amorphous oxide with a metal composition of In:Ga:Zn = 2:3:1, O atom (bonded to 2 Ga and 2 Zn at 1.89 to 2.05 Å), non-defective cell, melt-quench realization 6 | HSE06 on r2SCAN geometries (remark: such values missed their lab check; a learned potential made the glass) | ¹⁷O quadrupole coupling C_Q (eQV_zz/h) -1.60 MHz
amorphous-phase As₂Se₃, reaction As-As + HF → As-F + H-As of one molecule with one As-As bond, at one 2.52 Å bond picked as typical, with the attacked As bonded to 2 Se and 1 As, and the leaving As to 2 Se and 1 As at angles of 93° and 106° to the bond, in the product | r2SCAN+rVV10 (remark: a learned potential made the glass) | distance d between the As at the site of attack and the leaving As 3.62 Å | d(As–F) between the attacked atom and the F from the molecule 1.82 Å | distance between the attacking molecule's fluorine and the transferring hydrogen 2.87 Å | interatomic distance between the departing As and the migrating H 1.54 Å
near-interface V_As plus F for Al₂O₃ on Ga-terminated GaAs(001), d = 1.7 Å into GaAs, measured from interface 1 (Al₂O₃ on the upper, cation-terminated (001) face of GaAs) | HISS (remark: one site in one model; includes a wider rearrangement of the stack; its depth differs with its charge; not checked against measurements) | fluorine binding energy (positive when bound, relative to the free atom) for a charge-conserving reaction at q = -1 4.69 eV
thermal ALD of TiSi2 on Si/Ti-terminated C54-TiSi2(131) (axes a < b < c) from Ti(CH3CH(CH3)O)4, then Si2Cl6, then H2, doses: 10 Pa for 2 s then 100 Pa for 10 s then 100 Pa for 10 s, with 5 s purges | a mean-field microkinetic model on r2SCAN+rVV10//rev-vdW-DF2 (worse than guessing on published processes) (remark: this model missed its lab check; growth from the precursor alone may be false; the model has no sink for the precursor's carbon, so any that stays limits growth; saturation is unsure, as dense layers rebuild the surface; no growth of TiSi2, with solid Ti2O3 favoured; that may be false, as this functional puts deposition too far uphill; not yet steady) | net Si GPC at 300 °C 0.00 atoms/nm² | net Ti GPC at 300 °C 0.00 atoms/nm²